- orthorhombic intermetallic TiTaAl₂ [Cmmm, no. 65]: r²SCAN lattice constant a 5.625 Å, lattice constant b 8.209 Å, lattice constant c 2.820 Å, density 7.212 g/cm³, mean distance to the nearest neighbour 2.812 Å
- niobium gallium carbide MAX phase [P6₃/mmc, no. 194]: RPA@r2SCAN energy of formation -0.62 eV/atom